clean m-HfO2(001), surface Hf atom (bonded to H and 6 O; 1.1 Å below the adsorbate-free surface's top heavy atom) beside reacted trisilylamine (split into H8NSi3 (on Hf and O) and H (on Hf)), at a coverage of 0.95/nm²
functional: r2SCAN ΔSCF on r2SCAN+rVV10 geometries
remark: its lab check passed, but had no case like this; the surface is metastable, as it has a lower form; other products may be lower; less sure for a transition metal in a compound
hafnium 4f7/2 core-electron binding energy shift (ΔCEBE) from the same level in the substrate: 0.00 eV
Hf 4f7/2 core-level shift excluding final-state screening, relative to the same line of the substrate: -0.04 eV
final-state relaxation term in BE(Hf 4f7/2) − BE(substrate Hf 4f7/2): 0.04 eV

Mo(110)-(2×1)-O (θ = 1/2, 3-fold hollow sites), Hf atom (in C12H30HfN3; bonded to 3 N, and to 2 O of the surface) of reacted Hf(NEt2)4 (split into C12H30HfN3 (on O) and C4H10N (on Mo)), at a coverage of 0.55/nm²
functional: r2SCAN ΔSCF on r2SCAN+rVV10 geometries
remark: not checked against measurements; other products may be lower; less sure for a transition metal in a compound
core-level Hf 4f7/2 binding-energy shift (relative to Hf bonded to 4 N in gaseous Hf(NEt2)4, after adding the adsorbate-free surface's work function): 0.75 eV
initial-state part of the Hf 4f7/2 shift (relative to Hf bonded to 4 N in gaseous Hf(NEt2)4, after adding the adsorbate-free surface's work function): 2.39 eV
final-state (screening) part of the Hf 4f7/2 shift (relative to Hf bonded to 4 N in gaseous Hf(NEt2)4, after adding the adsorbate-free surface's work function): -1.64 eV